First-principles data

Compound	Space group	Case	Theory	Remark	Result
Ag2HgSnTe2S2	C2, No. 5	Al-for-Sn substitution (Al_{Sn})	HSE	-	E(-/0) - E_VBM 0.12 eV; E_CBM - E(-/0) 0.53 eV
MgHg3Se4	P-43m	interstitial Hg	r2SCAN+rVV10 with HSE06 band edges	further charges may be stable	E(+/2+) - E_VBM 0.75 eV; E_CBM - E(+/2+) 0.01 eV; E(0/+) - E_VBM 0.76 eV; E_CBM - E(0/+) 0.00 eV
perovskite calcium zirconium sulfide	Pnma, No. 62	H in an interstitial position (H_{i})	DD-RSH-CAM	further charges may be stable	E(-/+) - E_VBM 2.12 eV; E_CBM - E(-/+) 0.10 eV
monoclinic hafnia	P21/c, No. 14	Nb-vacancy pair (Nb_{Hf}–V_{Hf})	PBE0	Nb_Hf–v_Hf(-4) may not be converged; Nb_Hf–v_Hf can rearrange into a lower defect	E(4-/3-) - E_VBM 5.20 eV